crystal  system  method  remark  core-level Cu 2p3/2 binding energy (from the Fermi level, calibrated to one measured line) [eV]  core-level Cu 2p3/2 binding-energy shift (relative to the substrate's own line) [eV]
Cu(111) (clean surface)  surface Cu atom (bonded to 9 Cu, and to I of the adsorbate; level with the adsorbate-free surface's top heavy atom; one of 6 alike) beside reacted BI3 (split into BI (on Cu) and 2 × I (on Cu)), adsorbed at an areal density of 1.14/nm²  PBEsol ΔSCF on r2SCAN+rVV10 geometries  its lab check passed, but had no case like this; other products may be lower  932.69  -0.12